Calculated properties

ordered Ba₀.₅Sr₀.₅Sb₂ (space group Pm) by r2SCAN+rVV10 → elastic constant C44 25.6 GPa, elastic constant C55 9.7 GPa, elastic constant C66 31.9 GPa, elastic constant C15 -4.4 GPa, elastic constant C25 4.1 GPa, elastic constant C35 -3.9 GPa
O1 Sc3 Zn1 (space group C2/m) by r²SCAN → elastic constant C44 74.8 GPa, elastic constant C55 53.9 GPa, elastic constant C66 52.3 GPa, elastic constant C15 -16.7 GPa, elastic constant C25 -8.5 GPa, elastic constant C35 13.4 GPa
Ir1 Mg3 O6 (space group R-3) by r²SCAN → elastic constant C11 247 GPa, elastic constant C12 99.2 GPa, elastic constant C13 101 GPa, elastic constant C33 210 GPa, elastic constant C44 74.8 GPa, elastic constant C14 -4.5 GPa
K2MgMo2O8·2H2O (space group P-1) by r²SCAN → elastic constant C11 90.2 GPa, elastic constant C12 27.2 GPa, elastic constant C13 13.0 GPa, elastic constant C22 70.1 GPa, elastic constant C23 18.8 GPa, elastic constant C33 71.0 GPa